Hf<sub>2</sub>VPd<sub>2</sub> in I4/mmm was studied in DFT-r2SCAN, where its total magnetic moment per atom equals 0.58 μB per atom.
Within DFT-r2SCAN, HfTaV<sub>2</sub>C<sub>4</sub> in Cmmm is found to have an average volume per atom of 10.5 Å3/atom.